Formula	Space group	Theory	Remark	ΔHf [eV/atom]	lab value
ilmenite-type ZnSiO3	R-3	SCAN	doubtful: it includes the strain energy of another functional's geometry	-2.43	ZnSiO3 (phase not stated): formation enthalpy -1260 kJ/mol (298 K)
Cs2SiCl3F3	Fmm2	SevenNet-l3i5 (machine-learned potential)	-	-2.38	-